DFT results

crystal	symmetry	functional	remark	result
Li2FeTe2	Ibam	r2SCAN	-	maximum on-site magnetic moment 3.27 Bohr magnetons; magnetization 0.00 T; magnetic energy difference ΔE = E_other − E_FM (lowest-energy other order) -49 meV per magnetic atom
ordered Cs0.5Rb0.5CrBr3	P21	r²SCAN+rVV10	-	maximum on-site magnetic moment 3.53 Bohr magnetons; magnetization 0.00 T; magnetic energy difference ΔE = E_other − E_FM (lowest-energy other order) -3 meV per magnetic atom
RbMnVO4	P63	PBE	-	maximum on-site magnetic moment 3.67 Bohr magnetons; magnetization 0.00 T; magnetic energy difference ΔE = E_other − E_FM (lowest-energy other order) -33 meV per magnetic atom
MgFe2Cr3O8	R-3m	PBE+U	-	maximum on-site magnetic moment 3.69 Bohr magnetons; magnetization 0.00 T; magnetic energy difference ΔE = E_other − E_FM (lowest-energy other order) -82 meV per magnetic atom
YMnGa	Amm2	r2SCAN	the magnetic order is undecided	maximum on-site magnetic moment 4.03 Bohr magnetons; magnetization 0.00 T; spin polarization ratio at the Fermi energy (absolute value) 0.0 %; magnetic energy difference ΔE = E_other − E_FM (lowest-energy other order) -161 meV per magnetic atom
La2Co5	R-3m	r2SCAN	-	maximum on-site magnetic moment 1.86 Bohr magnetons; magnetization 0.17 T; spin polarization ratio at the Fermi energy (absolute value) 24 %; magnetic energy difference ΔE = E_other − E_FM (lowest-energy other order) -33 meV per magnetic atom
Ce3Ni2Si8	Cmmm	PBE	-	maximum on-site magnetic moment 0.35 Bohr magnetons; magnetization 0.06 T; spin polarization ratio at the Fermi energy (absolute value) 49 %; magnetic energy difference ΔE = E_other − E_FM (lowest-energy other order) 0.0 meV per magnetic atom
LiMnTcBr6	P312	r²SCAN+U+rVV10	the magnetic order is undecided	maximum on-site magnetic moment 4.54 Bohr magnetons; magnetization 0.00 T